Computed values

GaCu₂NiSc₄ (112̄0) surface (space group R3̄m, rhombohedral), 6.8 Å film; PBEsol; specific surface energy 1.5 J m-2
magnesium diiodide (MgI₂) (space group P3m1, trigonal), Se incorporated on the I sublattice (Se_I) (site 3 of 6), 1 in 24; r2SCAN+D4; total magnetic moment per cell 1 μB; maximum local spin moment 0.552 μB
PbHg₂Cu₄GeS₆Se₂ (space group Cm, monoclinic); HSE06; computed band-gap energy 0.3 eV
wolframite-type magnesium molybdate, Ga incorporated on the Mo sublattice (Ga_Mo), 1 in 4; PBEsol; substitution energy E_sub 7.6 eV
In₃Ti₅ (space group P6₃/mcm, hexagonal), neutral N at an interstitial site (Nᵢ), 32-atom cell, In-rich; HSE06 (remark: doubtful: it includes the strain energy of another functional's geometry); energy of formation -4.2 eV
InAu₂Pd (space group P4/mmm, tetragonal), Ni incorporated on the Au sublattice (Ni_Au), 1 in 16; r2SCAN+SOC; DOS within ~0.4 eV of EF 0.399 states/eV per atom
PtNi₂F₈ (space group C2/m, monoclinic); r²SCAN (remark: not the ground state); average volume per atom 12 Å³ per atom
VWTa₂S₈ (space group Pmm2, orthorhombic), Te incorporated on the S sublattice (Te_S) (next to 1 Ta and 2 V), 1 in 16; rVV10; DOS within ~0.4 eV of EF 0.443 states/eV per atom; spin polarization P close to the Fermi level -8.39 %; total magnetic moment per cell 3.437 μB; maximum local spin moment 1.047 μB